First-principles data

Crystal, Symmetry, Case, Method, Remark, Surface energy per unit area [J/m^2], lab value
CaVGe3, P63/mmc, "(11-20) surface, 12.3 Å film", hybrid DFT (HSE06), doubtful: it includes the strain energy of another functional's geometry, 1.35, -
Ca₈Rh(111) surface, "Fm-3m, cubic", film 6.4 angstroms in thickness, hybrid DFT (HSE06), doubtful: it includes the strain energy of another functional's geometry, 0.38, -
Ge₂MoZr₂(100) surface, "P4/mbm, tetragonal", film 10.2 angstroms in thickness, rev-vdW-DF2, doubtful: it includes the strain energy of another functional's geometry, 2.31, -
SbSc₂Te(11-20) surface, "P6₃/mmc, hexagonal", film 4.1 angstroms in thickness, DFT (PBEsol), -, 0.76, -
BaCa₂Mg₂Sn₂(10-11) surface, "R-3m, rhombohedral", film 13.0 angstroms in thickness, DFT (r2SCAN), -, 0.82, -
Al₅IrNi₂Rh₂(11-20) surface, "R3m, rhombohedral", film 4.2 angstroms in thickness, DFT (PBEsol), -, 2.04, -
Ti5TaCo6, Cmmm, "(010) surface, 6.3 Å film", r²SCAN+rVV10, doubtful: it includes the strain energy of another functional's geometry, 2.57, -
Hf₃N₄Zr₂(110) surface, "C2/m, monoclinic", film 12.1 angstroms in thickness, TM, doubtful: it includes the strain energy of another functional's geometry, 2.96, -
BaAg, Pnma, "(010) surface, 9.7 Å film", DFT (PBEsol), -, 0.53, -
BiIn₃Se(001) surface, "P2₁/m, monoclinic", film 9.6 angstroms in thickness, DFT (r2SCAN), -, 0.40, -
Ge₃MoNb₄(101) surface, "I4/mcm, tetragonal", film 4.5 angstroms in thickness, HISS, doubtful: it includes the strain energy of another functional's geometry, 2.01, -
GaLa₂Rh(010) surface, "P2₁/m, monoclinic", film 7.8 angstroms in thickness, DFT (PBEsol), -, 1.00, -
HfNbCN, P3m1, "(11-20) surface, 4.7 Å film", DFT (PBEsol), -, 3.21, -
HfK₂Li₂Se₄(010) surface, "C2/m, monoclinic", film 8.0 angstroms in thickness, N12-SX, doubtful: it includes the strain energy of another functional's geometry, 0.42, -
AgF₄Mg(001) surface, "P2₁/c, monoclinic", film 8.1 angstroms in thickness, hybrid DFT (HSE06), doubtful: it includes the strain energy of another functional's geometry, 0.43, -
In₃ScTi₃(0001) surface, "P6₃/m, hexagonal", film 11.7 angstroms in thickness, hybrid DFT (HSE06), doubtful: it includes the strain energy of another functional's geometry, 1.25, -
AgPd₂Sc₄(0001) surface, "R-3m, rhombohedral", film 14.8 angstroms in thickness, DFT (r2SCAN), -, 1.08, -
SrHfPt, P4/nmm, "(100) surface, 7.0 Å film", hybrid DFT (HSE06), doubtful: it includes the strain energy of another functional's geometry, 1.14, -
NbSiY(100) surface, "P4/nmm, tetragonal", film 5.9 angstroms in thickness, hybrid DFT (HSE06), doubtful: it includes the strain energy of another functional's geometry, 1.97, -
Al₂AsInP₂(10-10) surface, "P6₃mc, hexagonal", film 3.5 angstroms in thickness, PBEsol+D3, doubtful: it includes the strain energy of another functional's geometry, 0.71, -
rocksalt AsIn(110) surface, "Fm-3m, cubic", film 8.0 angstroms in thickness, r²SCAN+SOC, -, 0.54, "AsIn (F-43m): surface energy 0.43 J/m² (single crystal, (110) face, indentation)"
Au₂InPd(100) surface, "I-4m2, tetragonal", film 4.1 angstroms in thickness, PET-OMAD-S (machine-learned potential), -, 1.19, -
CaGa₂N₄Si(100) surface, "I-42m, tetragonal", film 7.4 angstroms in thickness, DFT (PBEsol), -, 2.34, -
B₂CoCr₂(101) surface, "P4/mbm, tetragonal", film 7.8 angstroms in thickness, DFT (PBEsol), doubtful, 3.98, -